DFT results

Crystal & Space group & Functional & Incompressibility [GPa] \\
\hline
Br$_4$InNaRb$_2$ & P2/m & PBEsol & 17 \\
ScTaIr2 & Pm & PBEsol & 218 \\